Computed values

When Sn$_{6}$B$_{3}$O$_{9}$Br$_{2}$Cl (R3, No. 146) is calculated with LAK, the mean atomic volume is 19.9 Å3/atom.